First-principles data

formula	symmetry	experiment	method	remark	result
cubic PbTiO3	-	-	PBEsol	-	calculated smallest direct gap 1.607 eV
α-cristobalite SiO2	P41212	SiO2 (amorphous, fused silica): band gap 8.9 eV	PBEsol	-	calculated band gap 5.9 eV
LuBiAl2O6	P4/mmm	-	LDA	-	volume 10 Å³ per atom
WMoO6	Pmm2	-	PBE	doubtful: the gap is so narrow that the bands may be inverted	electron effective mass 0.23 electron masses